With r²SCAN+rVV10, we obtain for the magnesium beryllium tin arsenide MgBeSn2As4 (space group #82) (T = 600 K) a lattice thermal conductivity (a) of 7.3 W/(m K), a lattice thermal conductivity (b) of 7.3 W/(m K) and a lattice thermal conductivity (c) of 6.6 W/(m K).
Calculations on hollandite-type Ru6BaO12 (T = 600 K) with DFT (r2SCAN) (remark: metallic, and in good metals electrons carry most of the heat; the lattice part leaves out scattering by electrons, so may be too high) yield a lattice thermal conductivity (a) of 2.1 W/(m K), a lattice thermal conductivity (b) of 2.1 W/(m K) and a lattice thermal conductivity (c) of 5.0 W/(m K).
Calculations on AgSbTeO6 (space group #163) (T = 300 K) with DFT (r2SCAN) yield a lattice thermal conductivity of 4.1 W/(m K), an isotopically pure lattice thermal conductivity of 4.2 W/(m K), a lattice thermal conductivity in 100 nm grains of 3.6 W/(m K), a lattice thermal diffusivity of 1.8 mm²/s, an isochoric heat capacity of 2.24 MJ/(m³ K) and a heat capacity weighted anharmonic linewidth percent of frequency of 1.5.
Calculations on CrF3 (chromium(III) fluoride) (space group #167) (T = 300 K) with r²SCAN+U yield a lattice thermal conductivity (a) of 16 W/(m K), a lattice thermal conductivity (b) of 16 W/(m K) and a lattice thermal conductivity (c) of 26 W/(m K).
With r²SCAN+rVV10, we obtain for InAsS (space group P21/m) (at 300 K) a lattice thermal conductivity (a) of 1.6 W/(m K), a lattice thermal conductivity (b) of 2.0 W/(m K) and a lattice thermal conductivity (c) of 0.89 W/(m K).
Calculations on RhCrGeO6 (space group #102) (T = 600 K) with r²SCAN+U yield a lattice thermal conductivity of 15 W/(m K), an isotopically pure lattice thermal conductivity of 15 W/(m K), a lattice thermal conductivity in 100 nm grains of 9.6 W/(m K), a lattice thermal diffusivity of 3.8 mm²/s, an isochoric heat capacity of 3.84 MJ/(m³ K) and a heat capacity weighted anharmonic linewidth percent of frequency of 1.8.
With DFT (r2SCAN), we obtain for the lanthanum magnesium niobium nitride LaMg2NbN4 (space group #31) (T = 600 K) a lattice thermal conductivity (a) of 5.7 W/(m K), a lattice thermal conductivity (b) of 2.7 W/(m K) and a lattice thermal conductivity (c) of 4.1 W/(m K).
With DFT (r2SCAN), we obtain for ScInB2O6 (space group #148) (T = 300 K) a lattice thermal conductivity of 14 W/(m K), an isotopically pure lattice thermal conductivity of 14 W/(m K), a lattice thermal conductivity in 100 nm grains of 8.1 W/(m K), a lattice thermal diffusivity of 5.5 mm²/s, an isochoric heat capacity of 2.55 MJ/(m³ K) and a heat capacity weighted anharmonic linewidth percent of frequency of 1.1.